Computed values

| Crystal | System | Method | Remark | Harmonic vibrational frequency (intensity-weighted average) [cm-1] | Harmonic wavenumber with deuterium substituted for hydrogen [cm-1] |
|---|---|---|---|---|---|
| a-SiO₂ surface at a coverage of 4.1 OH/nm² | band of the antisymmetric deformation of CH3 bonded to C (mixed with the scissor of CH2 bonded to two C; 2 modes per cell) at the reacting site before the step O-H* + O-Si(nPr)Cl2* → (O)2Si(nPr)Cl* + HCl (earlier: Si(nPr)Cl3 binds at O-H and loses Cl as HCl), 1.5 nm² supercell | r²SCAN+rVV10 | such values missed their lab check in r2SCAN+rVV10; one small patch, and a learned potential made the glass | 1487 | 1089 |